[LAK on r²SCAN geometries] low-density a-InGaZnO4 model with ρ = 5.53 g·cm⁻³, Zn atom (bonded to 5 O at 1.91 to 2.41 Å), sample 1, generated by quenching, no defect introduced (remark: such values missed their lab check; a learned potential made the glass): electric quadrupole interaction constant C_Q(⁶⁷Zn) = -19.2 MHz